Relaxed structures from a DFT study of a Ge vacancy near the interface of GeO2 on Ge(001)

They can include metastable forms and reference structures, such as a clean host or a free molecule. Learned potentials proposed many of the starting structures, and made any amorphous part.

A periodic cell (Ge123H6O63, charge +1, net moment 1 μB), relaxed in r2SCAN:
192
Lattice="11.3532 0 0 0 11.3532 0 0.4811 -0.3806 28.5721" pbc="T T T"
O 1.313 0.817 0.005
O 7.676 2.714 0.127
Ge 8.78 4.072 0.121
O 4.98 4.709 0.053
O 5.825 0.634 0.574
O 3.157 2.667 0.789
O 8.83 8.199 0.77
Ge 7.328 7.283 0.92
Ge 2.053 7.435 1.142
H 0.095 5.311 1.156
O 8.004 5.565 1.198
Ge 9.863 9.591 1.192
Ge 3.946 9.188 1.269
Ge 7.138 1.527 1.377
Ge 2.076 1.433 1.472
Ge 4.234 3.926 1.451
Ge 10.588 4.149 1.65
Ge 0.259 8.452 2.537
Ge 8.659 11.275 2.533
Ge 2.95 5.612 2.615
Ge 5.818 8.301 2.642
Ge 3.186 11.048 2.745
Ge 0.398 2.504 2.877
Ge 5.8 2.767 2.923
Ge 8.894 5.314 2.928
Ge 7.236 9.85 4.005
Ge 10.095 1.201 4.119
Ge 4.444 6.879 4.12
Ge 10.171 7.083 4.054
Ge 1.569 9.824 4.131
Ge 4.467 1.209 4.23
Ge 1.635 4.178 4.174
Ge 7.267 4.114 4.292
Ge 0.158 5.577 5.54
Ge 3.019 8.365 5.509
Ge 8.693 8.461 5.465
Ge 3.044 2.711 5.578
Ge 8.731 2.653 5.595
Ge 5.85 5.556 5.64
Ge 0.15 11.192 5.588
Ge 5.896 11.175 5.603
Ge 7.301 7.031 6.945
Ge 7.313 1.243 7.022
Ge 1.578 1.306 6.964
Ge 4.457 4.097 7.038
Ge 10.13 4.13 6.98
Ge 1.612 6.956 6.974
Ge 4.433 9.768 6.976
Ge 10.092 9.789 7.009
Ge 0.196 2.72 8.414
Ge 5.89 2.678 8.427
Ge 3.018 5.536 8.424
Ge 8.694 5.573 8.357
Ge 0.184 8.364 8.4
Ge 5.872 8.39 8.412
Ge 3.012 11.228 8.359
Ge 8.713 11.21 8.464
Ge 4.421 1.276 9.813
Ge 7.299 4.156 9.799
Ge 4.46 6.963 9.836
Ge 10.105 6.952 9.825
Ge 1.614 9.805 9.794
Ge 10.145 1.3 9.851
Ge 1.605 4.121 9.863
Ge 7.264 9.805 9.871
Ge 0.224 -0.145 11.24
Ge 8.733 2.774 11.22
Ge 3.043 8.414 11.232
Ge 5.803 -0.132 11.257
Ge 3.043 2.698 11.273
Ge 5.867 5.525 11.252
Ge 11.521 5.547 11.258
Ge 8.695 8.372 11.266
Ge 7.229 1.381 12.547
Ge 1.611 6.993 12.623
Ge 1.648 1.241 12.69
Ge 4.447 4.135 12.71
Ge 10.133 4.142 12.725
Ge 7.258 6.951 12.686
Ge 4.407 9.816 12.742
Ge 10.155 9.796 12.656
Ge 8.65 -0.049 13.864
Ge 0.242 2.667 14.071
Ge 5.884 2.712 14.119
Ge 2.991 5.583 14.071
Ge 8.703 5.594 14.132
Ge 0.256 8.381 14.112
Ge 5.814 8.351 14.118
Ge 3.016 -0.128 14.245
Ge 7.342 9.845 15.296
Ge 10.079 1.235 15.358
Ge 1.654 4.098 15.489
Ge 7.284 4.166 15.544
Ge 10.2 6.957 15.547
Ge 4.557 1.247 15.619
Ge 4.302 7.014 15.597
Ge 1.578 9.786 15.714
Ge 9.194 8.942 16.571
Ge 10.909 10.776 16.738
Ge 8.962 2.876 16.767
Ge 3.382 3.007 16.899
Ge 11.374 5.255 16.877
Ge 5.663 5.453 16.872
Ge 6.056 11.115 16.886
O 10.136 4.065 17.308
Ge 2.995 8.418 17.252
O 4.52 4.24 17.511
H 6.955 0.623 17.77
H 0.602 5.642 18.216
O 6.41 6.417 18.176
O 8.422 8.835 18.179
O 8.44 2.163 18.315
O 10.796 0.195 18.357
O 2.66 2.364 18.388
Ge 4.745 9.717 18.401
O 2.121 7.461 18.54
O 10.72 7.539 19.309
O 3.981 11.058 19.285
O 6.707 3.884 19.576
O 1.131 9.798 19.634
Ge 6.396 7.2 19.744
Ge 9.227 8.411 19.671
O 5.534 8.723 19.657
Ge 8.232 3.027 19.808
Ge 1.001 8.058 19.758
Ge 11.086 10.822 19.914
Ge 2.65 2.945 20.032
O 9.616 4.016 20.145
O 1.095 3.667 20.292
O 3.807 4.231 20.287
O 7.999 7.456 20.446
O 9.739 9.861 20.526
Ge 5.477 4.413 20.726
Ge 4.009 0.209 20.939
O 11.515 0.727 21.02
O 5.674 6.135 20.953
O 2.994 1.621 21.136
O 8.054 1.941 21.172
Ge 10.995 3.937 21.209
O 5.653 0.591 21.412
O 1.328 7.68 21.433
O 10.967 5.531 21.851
O 3.506 10.239 21.955
Ge 6.579 1.894 22.105
O 5.758 3.447 22.169
O 10.803 2.878 22.581
Ge 11.165 1.174 22.671
Ge 0.436 6.803 22.671
O 5.762 8.49 22.792
O 9.844 0.218 23.247
Ge 4.399 9.512 23.258
O 10.41 7.671 23.387
O 7.696 6.441 23.669
O 1.145 1.004 23.8
O 6.942 1.548 23.766
O 1.633 6.287 23.835
O 4.64 6.123 23.887
Ge 6.096 7.143 23.882
H 3.478 3.325 24.09
O 3.216 8.595 24.145
O 2.556 3.553 24.264
O 4.984 10.8 24.3
Ge 9.26 6.842 24.438
Ge 3.146 6.88 24.496
Ge 6.534 0.128 24.679
O 7.883 10.357 24.688
O 10.21 5.394 24.785
Ge 9.486 -0.243 24.898
Ge 1.639 2.238 24.948
O 10.635 9.88 25.345
O 5.994 7.854 25.498
O 11.493 2.897 25.607
H 9.438 0.911 25.882
O 8.849 7.764 25.884
O 2.713 1.41 26.072
Ge 10.877 4.469 26.101
O 3.045 6.627 26.227
O 6.39 0.742 26.32
O 1.806 10.005 26.503
Ge 7.281 8.022 26.643
Ge 11.533 9.413 26.747
O 11.726 7.681 26.804
O 9.398 4.197 27.041
Ge 2.675 0.018 27.12
O 0.803 5.072 27.139
Ge 1.677 6.607 27.335
O 7.011 9.531 27.511
O 4.243 10.678 27.541
Ge 5.976 10.958 27.569
O 7.141 6.784 27.878
H 5.827 3.707 27.984
O 10.738 9.975 28.209

A periodic cell (Ge123H6O63), relaxed in r2SCAN:
192
Lattice="11.3532 0 0 0 11.3532 0 0.4811 -0.3806 28.5721" pbc="T T T"
H 4.326 9.37 0.013
Ge 3.841 4.043 0.529
O 5.868 0.735 0.584
O 8.016 2.69 0.578
O 8.759 8.246 0.76
Ge 10.473 4.321 1.139
H 0.212 5.411 1.094
Ge 7.205 7.459 1.055
O 7.647 5.728 1.323
Ge 2.068 7.415 1.316
Ge 9.884 9.543 1.254
O 3.289 2.521 1.365
O 5.577 3.804 1.353
Ge 3.857 9.148 1.433
Ge 1.904 1.438 1.463
Ge 7.248 1.389 1.525
Ge 3.056 5.492 2.52
Ge 0.151 2.65 2.611
Ge 0.215 8.381 2.604
Ge 8.677 11.154 2.636
Ge 8.815 5.265 2.678
Ge 2.986 11.037 2.709
Ge 5.723 8.358 2.778
Ge 5.858 2.74 2.869
Ge 1.52 4.203 4.003
Ge 10.059 6.979 3.999
Ge 4.31 1.269 4.088
Ge 10.073 1.259 4.061
Ge 4.391 6.813 4.131
Ge 7.172 9.852 4.092
Ge 7.294 4.123 4.242
Ge 1.501 9.782 4.172
Ge 2.894 2.735 5.466
Ge 0.102 5.551 5.478
Ge 2.983 8.33 5.516
Ge 8.631 8.401 5.458
Ge 5.789 11.271 5.54
Ge 8.687 2.643 5.576
Ge 5.842 5.535 5.609
Ge 0.111 11.231 5.554
Ge 1.537 1.316 6.944
Ge 4.385 4.07 6.946
Ge 1.544 6.929 6.941
Ge 4.385 9.793 6.936
Ge 10.041 9.787 6.949
Ge 7.245 1.255 6.995
Ge 10.091 4.125 6.953
Ge 7.252 7.004 6.954
Ge 8.655 5.555 8.348
Ge 2.965 11.23 8.338
Ge 0.147 2.716 8.394
Ge 5.813 2.68 8.388
Ge 2.974 5.514 8.373
Ge 5.824 8.402 8.379
Ge 11.485 8.362 8.359
Ge 8.649 11.191 8.417
Ge 4.379 1.265 9.798
Ge 10.09 1.283 9.811
Ge 1.571 4.105 9.838
Ge 7.239 4.144 9.771
Ge 10.062 6.948 9.803
Ge 4.407 6.955 9.789
Ge 1.568 9.794 9.761
Ge 7.222 9.792 9.852
Ge 5.764 -0.145 11.241
Ge 8.675 2.751 11.189
Ge 5.816 5.523 11.22
Ge 11.488 5.538 11.228
Ge 2.999 8.4 11.201
Ge 11.529 11.196 11.207
Ge 3.004 2.683 11.261
Ge 8.654 8.361 11.254
Ge 7.192 1.362 12.541
Ge 1.579 6.973 12.601
Ge 10.121 9.787 12.637
Ge 1.608 1.214 12.67
Ge 4.413 4.125 12.692
Ge 10.092 4.122 12.686
Ge 7.211 6.935 12.668
Ge 4.369 9.794 12.722
Ge 8.621 -0.063 13.859
Ge 11.559 2.648 14.044
Ge 5.846 2.698 14.109
Ge 2.958 5.568 14.059
Ge 8.663 5.569 14.102
Ge 5.772 8.333 14.113
Ge 11.583 8.367 14.085
Ge 2.979 -0.16 14.236
Ge 7.316 9.821 15.286
Ge 10.059 1.216 15.354
Ge 1.627 4.069 15.469
Ge 7.259 4.142 15.535
Ge 10.169 6.939 15.499
Ge 4.515 1.227 15.609
Ge 4.261 6.989 15.603
Ge 1.557 9.736 15.72
Ge 9.174 8.911 16.552
Ge 10.892 10.741 16.721
Ge 8.956 2.872 16.76
Ge 11.354 5.255 16.833
Ge 3.346 2.983 16.91
Ge 5.637 5.429 16.862
Ge 6.029 11.099 16.867
O 10.103 4.091 17.301
Ge 2.962 8.37 17.305
O 4.509 4.202 17.506
H 6.921 0.61 17.76
H 0.597 5.677 18.156
O 6.366 6.414 18.162
O 8.441 8.765 18.175
O 8.492 2.173 18.332
O 10.824 0.13 18.354
O 2.615 2.368 18.411
Ge 4.739 9.692 18.395
O 2.144 7.416 18.645
O 4.007 11.055 19.273
O 10.732 7.464 19.387
O 6.804 3.931 19.595
Ge 6.39 7.182 19.738
Ge 9.235 8.357 19.674
O 5.56 8.723 19.655
O 1.138 9.729 19.715
Ge 8.325 3.062 19.816
Ge 1.004 7.991 19.861
Ge 11.095 10.77 19.918
Ge 2.687 2.905 20.07
O 9.713 4.048 20.181
O 3.881 4.16 20.281
O 1.17 3.672 20.423
O 7.998 7.406 20.439
O 9.73 9.822 20.514
Ge 5.538 4.397 20.734
Ge 4.1 0.191 20.931
O 5.657 6.126 20.945
O 11.523 0.698 20.997
O 3.039 1.568 21.155
O 8.149 1.958 21.162
O 5.747 0.629 21.333
Ge 11.043 3.894 21.306
O 1.284 7.626 21.553
O 3.69 10.178 21.925
Ge 6.676 1.892 22.092
O 11.037 5.407 22.127
O 5.842 3.44 22.178
O 10.75 2.775 22.607
Ge 11.179 1.088 22.666
O 5.94 8.432 22.838
Ge 0.536 6.711 22.863
O 9.932 0.04 23.24
Ge 4.583 9.491 23.253
O 7.097 1.528 23.731
O 1.146 0.961 23.804
O 10.554 7.442 23.772
H 3.476 3.304 23.889
O 7.826 6.362 23.938
O 2.545 3.512 24.04
O 4.788 6.139 24.031
O 1.816 6.282 23.968
Ge 6.252 7.145 24.018
O 3.354 8.625 24.12
O 5.136 10.83 24.242
Ge 3.308 6.946 24.613
Ge 6.67 0.146 24.695
Ge 9.362 6.681 24.822
O 7.985 10.341 24.755
Ge 9.605 -0.3 24.934
Ge 1.706 2.235 24.88
O 10.717 9.82 25.449
O 10.039 5.193 25.477
O 6.089 7.997 25.553
O 11.649 2.869 25.71
H 9.607 0.919 25.836
O 2.889 1.398 25.87
O 8.904 7.756 26.139
O 6.528 0.827 26.307
O 3.268 6.895 26.359
Ge 11.175 4.355 26.532
O 1.897 10.026 26.577
Ge 7.307 8.115 26.778
O 0.504 7.669 26.938
Ge 11.639 9.401 26.855
Ge 2.766 0.107 27.034
O 1.325 5.078 27.034
O 4.342 10.838 27.447
Ge 1.903 6.695 27.462
O 7.137 9.678 27.545
Ge 6.065 -0.276 27.58
O 10.32 3.911 28.017
O 6.939 6.946 28.033
O 10.865 9.976 28.323
O 1.858 0.765 28.373
Ge 7.491 3.712 28.539

A periodic cell (Ge123H6O63), relaxed in r2SCAN:
192
Lattice="11.3532 0 0 0 11.3532 0 0.4811 -0.3806 28.5721" pbc="T T T"
H 4.35 9.399 0.047
O 7.804 2.66 0.453
O 5.682 0.714 0.617
O 3.161 2.699 0.625
Ge 4.671 3.671 0.841
O 8.702 8.191 0.823
Ge 7.118 7.419 1.043
Ge 10.445 4.361 1.139
H 0.119 5.511 1.098
Ge 9.755 9.584 1.216
O 3.991 5.275 1.251
O 7.496 5.676 1.288
Ge 1.97 7.585 1.262
Ge 2.049 1.541 1.359
Ge 3.84 9.227 1.459
Ge 7.014 1.493 1.559
Ge 0.215 2.664 2.526
Ge 8.7 5.235 2.614
Ge 2.93 5.759 2.589
Ge 0.125 8.485 2.599
Ge 8.567 11.25 2.571
Ge 3.051 11.156 2.736
Ge 5.699 8.381 2.783
Ge 5.615 2.815 2.983
Ge 10.037 6.947 3.941
Ge 10.091 1.269 3.988
Ge 1.581 4.141 3.973
Ge 1.504 9.853 4.135
Ge 7.194 9.85 4.081
Ge 7.256 4.071 4.229
Ge 4.417 6.882 4.202
Ge 4.395 1.182 4.259
Ge 0.139 5.548 5.419
Ge 8.651 8.381 5.434
Ge 8.723 2.648 5.542
Ge 2.935 2.7 5.51
Ge 2.97 8.387 5.527
Ge 0.1 11.254 5.535
Ge 5.862 5.526 5.62
Ge 5.848 11.18 5.636
Ge 10.126 4.122 6.925
Ge 1.543 6.942 6.92
Ge 10.045 9.789 6.93
Ge 1.523 1.315 6.958
Ge 7.289 1.261 6.997
Ge 4.396 4.082 6.965
Ge 7.269 7.007 6.954
Ge 4.395 9.77 6.997
Ge 8.686 5.555 8.33
Ge 11.488 8.369 8.348
Ge 0.153 2.722 8.405
Ge 5.838 2.682 8.386
Ge 2.976 5.53 8.372
Ge 5.836 8.371 8.411
Ge 2.97 11.238 8.351
Ge 8.671 11.192 8.423
Ge 4.395 1.274 9.8
Ge 10.106 1.28 9.822
Ge 1.581 4.113 9.84
Ge 7.268 4.145 9.764
Ge 4.418 6.94 9.812
Ge 10.075 6.952 9.801
Ge 1.577 9.789 9.763
Ge 7.235 9.794 9.855
Ge 5.776 -0.142 11.243
Ge 8.69 2.75 11.193
Ge 5.838 5.511 11.226
Ge 11.499 5.544 11.231
Ge 3.011 8.4 11.208
Ge 0.193 11.193 11.214
Ge 3.019 2.692 11.263
Ge 8.666 8.363 11.255
Ge 7.203 1.365 12.544
Ge 1.589 6.977 12.607
Ge 10.134 9.787 12.642
Ge 1.623 1.218 12.672
Ge 4.43 4.124 12.701
Ge 10.105 4.125 12.689
Ge 7.224 6.935 12.67
Ge 4.38 9.798 12.725
Ge 8.633 -0.061 13.861
Ge 11.57 2.65 14.047
Ge 5.86 2.698 14.117
Ge 2.973 5.572 14.062
Ge 8.676 5.571 14.106
Ge 5.783 8.335 14.114
Ge 0.241 8.37 14.094
Ge 2.992 -0.155 14.24
Ge 7.327 9.822 15.286
Ge 10.067 1.221 15.36
Ge 1.639 4.073 15.469
Ge 7.272 4.147 15.542
Ge 10.18 6.94 15.507
Ge 4.529 1.229 15.614
Ge 4.271 6.996 15.608
Ge 1.566 9.744 15.725
Ge 9.184 8.914 16.556
Ge 10.9 10.747 16.727
Ge 8.966 2.876 16.774
Ge 11.367 5.256 16.839
Ge 3.359 2.988 16.907
Ge 5.647 5.436 16.864
Ge 6.044 11.102 16.867
O 10.123 4.086 17.311
Ge 2.972 8.38 17.311
O 4.519 4.207 17.507
H 6.939 0.611 17.759
H 0.614 5.681 18.159
O 6.374 6.424 18.165
O 8.447 8.774 18.178
O 8.489 2.182 18.346
O 10.821 0.14 18.359
O 2.624 2.373 18.406
Ge 4.749 9.706 18.398
O 2.153 7.429 18.654
O 4.024 11.077 19.27
O 10.739 7.476 19.384
O 6.791 3.938 19.6
Ge 6.395 7.195 19.739
Ge 9.241 8.364 19.677
O 5.571 8.739 19.656
O 1.141 9.746 19.712
Ge 8.312 3.072 19.828
Ge 1.009 8.008 19.864
Ge 11.094 10.781 19.924
Ge 2.683 2.92 20.061
O 9.7 4.059 20.185
O 3.869 4.183 20.279
O 1.159 3.679 20.396
O 8.003 7.413 20.442
O 9.735 9.827 20.522
Ge 5.525 4.417 20.735
Ge 4.098 0.21 20.93
O 5.653 6.145 20.944
O 11.516 0.706 21.009
O 3.034 1.586 21.152
O 8.137 1.986 21.19
Ge 11.042 3.908 21.294
O 5.741 0.652 21.35
O 1.278 7.656 21.56
O 3.678 10.194 21.914
Ge 6.659 1.92 22.113
O 11.04 5.43 22.098
O 5.821 3.467 22.184
O 10.772 2.801 22.609
Ge 11.164 1.106 22.674
O 5.929 8.463 22.834
Ge 0.534 6.723 22.858
O 9.877 0.1 23.236
Ge 4.569 9.517 23.25
O 1.121 0.949 23.824
O 7.051 1.579 23.766
O 10.552 7.44 23.778
H 3.468 3.238 23.927
O 1.821 6.277 23.949
O 7.816 6.391 23.945
O 4.792 6.165 24.039
Ge 6.247 7.184 24.019
O 2.552 3.478 24.117
O 3.342 8.64 24.11
O 5.099 10.877 24.226
Ge 3.301 6.962 24.603
Ge 6.623 0.187 24.717
Ge 9.352 6.699 24.831
O 7.934 10.379 24.755
Ge 9.562 -0.28 24.923
Ge 1.674 2.207 24.924
O 10.66 9.809 25.38
O 10.008 5.203 25.493
O 6.083 8.055 25.543
O 11.602 2.873 25.701
H 9.59 0.918 25.854
O 2.789 1.375 25.986
O 8.891 7.779 26.146
O 6.486 0.847 26.343
O 3.24 6.9 26.348
Ge 11.153 4.357 26.531
O 1.817 9.963 26.483
Ge 7.293 8.149 26.779
Ge 11.556 9.361 26.796
O 11.791 7.628 26.88
Ge 2.714 -0.01 27.041
O 1.302 5.071 27.05
O 4.32 10.704 27.295
Ge 1.861 6.705 27.429
Ge 6.002 -0.293 27.586
O 7.137 9.708 27.564
O 10.308 3.877 28.014
O 6.897 6.957 27.999
Ge 7.556 3.653 28.114
O 10.725 9.923 28.235
O 1.839 0.382 28.5

A periodic cell (Ge123H6O63, charge -1, net moment 1 μB), relaxed in r2SCAN:
192
Lattice="11.3532 0 0 0 11.3532 0 0.4811 -0.3806 28.5721" pbc="T T T"
O 8.985 8.123 0.46
O 5.791 0.673 0.612
Ge 7.944 6.679 0.669
O 3.109 2.811 0.84
H 0.028 5.338 1.196
Ge 9.844 9.502 1.204
Ge 7.204 1.519 1.319
Ge 2.064 7.533 1.258
Ge 4.232 4.062 1.416
Ge 4.009 9.205 1.434
Ge 2.021 1.565 1.488
Ge 10.411 4.252 1.659
Ge 5.985 8.127 2.561
Ge 0.224 8.482 2.63
Ge 8.573 11.194 2.556
Ge 2.949 5.694 2.692
Ge 3.142 11.146 2.741
Ge 5.846 2.863 2.82
Ge 8.729 5.599 2.802
Ge 0.289 2.634 2.878
Ge 7.097 9.827 4.035
Ge 10.026 1.236 4.079
Ge 4.409 7.068 4.142
Ge 10.128 7.114 4.125
Ge 4.473 1.32 4.177
Ge 1.594 4.238 4.186
Ge 7.225 4.275 4.22
Ge 1.523 9.937 4.157
Ge 8.667 2.758 5.521
Ge 2.946 8.461 5.544
Ge 8.639 8.529 5.489
Ge 11.43 -0.073 5.597
Ge 3.03 2.788 5.559
Ge 0.134 5.637 5.576
Ge 5.773 5.653 5.621
Ge 5.863 11.275 5.597
Ge 1.551 1.375 6.949
Ge 7.266 1.355 7.002
Ge 4.42 4.176 7.04
Ge 10.081 4.179 6.969
Ge 1.562 7.04 7.007
Ge 7.257 7.08 6.952
Ge 4.392 9.864 6.976
Ge 10.04 9.857 7.024
Ge 2.966 -0.058 8.369
Ge 0.158 2.778 8.405
Ge 5.844 2.755 8.435
Ge 2.978 5.608 8.433
Ge 8.648 5.622 8.362
Ge 11.478 8.433 8.425
Ge 5.827 8.458 8.404
Ge 8.658 -0.056 8.452
Ge 4.378 1.34 9.82
Ge 7.255 4.216 9.814
Ge 4.422 7.032 9.842
Ge 10.05 7.007 9.838
Ge 1.572 9.866 9.806
Ge 10.106 1.36 9.85
Ge 1.559 4.181 9.863
Ge 7.218 9.873 9.866
Ge 11.532 -0.09 11.248
Ge 8.69 2.825 11.229
Ge 3 8.472 11.244
Ge 5.755 -0.079 11.264
Ge 2.996 2.754 11.28
Ge 5.822 5.587 11.263
Ge 11.474 5.599 11.265
Ge 8.642 8.432 11.274
Ge 7.19 1.424 12.558
Ge 1.569 7.04 12.629
Ge 1.607 1.288 12.703
Ge 4.404 4.186 12.718
Ge 10.09 4.189 12.734
Ge 7.21 7.005 12.703
Ge 10.114 9.846 12.664
Ge 4.365 9.867 12.76
Ge 8.613 -0.004 13.882
Ge 5.836 2.75 14.127
Ge 11.553 2.709 14.082
Ge 2.944 5.626 14.081
Ge 8.656 5.634 14.143
Ge 5.764 8.398 14.142
Ge 11.568 8.423 14.122
Ge 2.97 -0.088 14.268
Ge 7.304 9.886 15.312
Ge 10.05 1.27 15.38
Ge 1.614 4.136 15.501
Ge 4.507 1.291 15.643
Ge 7.245 4.188 15.554
Ge 4.251 7.043 15.618
Ge 10.158 6.994 15.551
Ge 1.543 9.805 15.743
Ge 9.153 8.97 16.584
Ge 8.931 2.909 16.789
Ge 10.873 10.794 16.754
Ge 6.011 -0.203 16.899
Ge 3.329 3.05 16.935
Ge 11.333 5.296 16.883
Ge 5.621 5.472 16.871
O 10.082 4.123 17.33
Ge 2.947 8.425 17.305
O 4.477 4.277 17.548
H 6.898 0.649 17.805
O 6.4 6.448 18.15
H 0.569 5.69 18.218
O 8.398 8.845 18.201
O 8.447 2.172 18.339
O 10.777 0.18 18.387
O 2.557 2.425 18.409
Ge 4.725 9.722 18.409
O 2.105 7.483 18.636
O 3.981 11.052 19.312
O 10.697 7.543 19.353
O 6.758 3.926 19.59
Ge 6.373 7.202 19.73
Ge 9.196 8.41 19.691
O 5.545 8.742 19.658
O 1.1 9.8 19.748
Ge 8.252 3.018 19.846
Ge 0.966 8.057 19.852
Ge 11.044 10.826 19.956
Ge 2.622 2.892 20.091
O 9.657 3.978 20.19
O 3.861 4.091 20.337
O 7.973 7.431 20.447
O 1.138 3.712 20.466
O 9.69 9.861 20.552
Ge 5.512 4.412 20.744
O 5.591 6.148 20.901
Ge 3.993 0.174 20.978
O 11.425 0.772 21.024
O 2.84 1.478 21.098
O 8.039 1.915 21.187
Ge 10.986 3.906 21.318
O 5.601 0.703 21.403
O 1.242 7.662 21.532
O 10.919 5.487 22
O 3.6 10.139 21.958
Ge 6.578 1.93 22.157
O 5.908 3.552 22.22
Ge 11.203 1.141 22.722
O 10.74 2.822 22.658
Ge 0.422 6.75 22.804
O 5.825 8.421 22.962
O 9.954 0.109 23.307
Ge 4.446 9.46 23.323
O 3.404 2.783 23.619
O 10.443 7.569 23.639
O 1.25 0.971 23.761
O 6.952 1.542 23.799
O 1.709 6.214 23.866
O 7.733 6.387 23.854
H 3.94 3.487 24.005
O 4.669 6.087 24.009
Ge 6.142 7.093 24.09
O 3.234 8.57 24.204
O 4.989 10.804 24.301
Ge 3.172 6.864 24.599
Ge 6.533 0.127 24.726
Ge 2.129 2.198 24.66
Ge 9.284 6.733 24.696
O 7.878 10.358 24.675
Ge 9.477 -0.267 24.958
O 1.077 3.542 25.001
O 10.137 5.247 25.054
O 10.514 9.804 25.498
O 5.992 7.755 25.714
H 9.434 0.939 25.875
Ge 11.26 4.318 26.028
O 2.9 1.476 26.054
O 8.812 7.644 26.123
O 3.074 6.575 26.314
O 6.384 0.723 26.357
O 1.752 10.22 26.395
O 10.338 3.04 26.8
O 0.521 7.754 26.77
Ge 11.585 9.469 26.816
Ge 7.257 7.947 26.905
Ge 2.718 0.11 27.121
O 0.795 5.139 27.296
Ge 1.716 6.645 27.461
O 4.232 10.66 27.544
O 7.043 9.564 27.55
Ge 5.963 10.956 27.626
O 8.798 4.974 28.067
Ge 9.546 3.383 28.344
O 7.001 6.843 28.251
O 10.928 10.003 28.348
O 5.356 4.252 28.445
H 5.758 5.134 28.434
O 1.819 0.586 28.54
O 8.412 2.034 28.533
